Simulation summary

r2SCAN+rVV10 gives the band of the umbrella of CH3 bonded to Si (3 modes per cell) at the reacting site after the step O-H* + SiMe3(NMe2) → O-SiMe3* + HNMe2 on α-quartz SiO2(0001) (9.7 geminal silanols nm⁻²) (cell covering 1.4 square nanometres) (remark: not checked against measurements; the product may have lower forms) an IR intensity per cell from the dynamic dipole normal to the surface of 17 km/mol.